methylated amorphous SiO2 (a model of SiOCH), with 2.8 Si-CH3 and 1.4 OH per nm², carrying the product of O-H* + Ru(tmm)(CO)3 → O-Ru(CO)3(tmm·H)*, reaction Ru(CO)3(tmm·H)* + H2 → RuH(CO)3* + tmm·H2, 1.45 nm² cell, gas at 10 Pa by transition-state theory on rev-vdW-DF2//r2SCAN+rVV10 (remark: not checked against measurements; one patch of a glass that a learned potential made; the precursor's own reaction is doubtful; the slab may have a lower form) => k_B T² d ln k/dT for the reaction from the adsorbed state at 250 °C 1.13 eV, lg(k/s⁻¹) for the reaction starting from the adsorbed state, 250 °C -0.5, log10(k_−1/s⁻¹) for the reverse step at 250 °C -2.2, E_a,des of the gaseous product at 250 °C (Arrhenius) 1.25 eV, log10(k_des/s⁻¹) of the gaseous product at 250 °C 5.5, log10 of the fraction of impinging molecules that react at 250 °C -13.4
bare rutile SnO2(110) by HSE06//r2SCAN+rVV10 (remark: a thin slab's edges, which may be those of its other face) => valence band maximum relative to vacuum -8.64 eV, conduction band minimum relative to the vacuum level -6.22 eV
clean α-Al2O3(0001) slab, C atom (in C6H18N3Zr; bonded to 3 H and N; C-N 1.45 Å) of reacted ZrCp(NMe2)3 (split into C6H18N3Zr (on Al and O) and C5H5 (on Al)), adsorbed at an areal density of 0.73/nm² by HSE06 ΔSCF on r2SCAN+rVV10 geometries (remark: its lab check passed, but had no case like this; other products may be lower) => C 1s binding energy (referenced to the vacuum level of the adsorbate-free surface, calibrated to one measured line) 290.04 eV
trivalent Si center back-bonded to two Si atoms and one O atom near the interface of Si(001)/SiO2/HfO2, 0.5 Å into the Si from interface 4, the lower (001) face of Si against SiO2, total charge 0, reaction: Si-H + NH3 → Si-NH2 + H2 by r2SCAN+rVV10 (remark: one path at one site in one model; not checked against measurements) => E_rel of the initial state (ref. charge-neutral passivated site alone and free NH3) -1.79 eV, E(TS) w.r.t. isolated passivated site (q = 0) + gas-phase NH3 0.93 eV
pristine β-Ga2O3(010), etch step HF(g) → F (on 1 Ga) + H (on 1 O) (HF splitting its H-F bond, starting over Ga and O), 1.37 nm² slab model by r2SCAN+rVV10 (remark: the surface is metastable, as it has a lower form) => ZPE correction to the reaction energy (separated reactants → product) 0.12 eV
pristine C54-TiSi2(001), reaction Hf(NMe2)4 → C8H23HfN4* + H* (by C-H scission; Hf(NMe2)4 = tetrakis(dimethylamido)hafnium) at a full inhibitor layer of bis(dimethylamino)dimethylsilane (bound by SiMe2(NMe2)2 → SiC4H12N* + C2H6N*; 1.3 per nm²), surface cell area 1.57 nm², p = 10 Pa by transition-state theory on rev-vdW-DF2//r2SCAN+rVV10 (remark: not checked against measurements; a product has no bond to the surface, and might desorb; the slab has a lower form; with estimated vibrations) => log10(k_−1/s⁻¹) for the reverse step at 250 °C 10.5
gaseous Zn(NCO)2, name: bis(isocyanato)zinc by ωB97X-D3(BJ) => Zn–N interatomic distance (central atom to ligand) 1.784 Å, ∠N–Zn–N 177 deg
through-layer S divacancy on neighbouring sites of the two faces of free-standing single-layer 1T-PtS2 by hybrid DFT (HSE06) => equilibrium charge state at midgap 0.00 e, stable charge state, max. 1 e, most negative stable charge state -1 e
SiCl2 on Si-precovered Rh(211) (23.4 Si/nm²), lateral cell area: 1.07 nm² by rev-vdW-DF2 (remark: the surface itself rearranges; the layer rearranges into a lower form than its reference; an adsorbed state may be short-lived; the layer has a lower arrangement that the search missed) => net Bader charge of the adsorbate -0.19 e, work-function difference between the surface with and without the adsorbate 0.25 eV, harmonic ν_max of the adsorbate 504 cm⁻¹
scission of a ring bond in cyclo[C(C)CCHCHCHCH]*, yielding CCHCHCHCHCC*, on Ru(10-15) by optB88-vdW//rev-vdW-DF2 (remark: not checked against measurements) => ΔE of reaction with adsorbates at infinite separation 0.26 eV
gaseous W(NtBu)2(py)2Cl2, from the crystal with space group Pna21, 4 formula units per primitive cell by r2SCAN on an unrelaxed geometry taken from a crystal => energy of the S = 1 state relative to the S = 0 state 250 kJ/mol
β-silicon nitride, interstitial boron atom, +1 charge state, 1 × 10²⁰ defects per cm³, excluding scattering by free carriers, isotropic average by r2SCAN + T-matrix and Boltzmann transport (remark: this method missed its lab check on dopants that give free carriers; the defect's scattering is probably a little low; this method makes the pure crystal's conductivity far too high) => phonon thermal conductivity at room temperature including only the defect's force-constant perturbation and not its mass 108 W m⁻¹ K⁻¹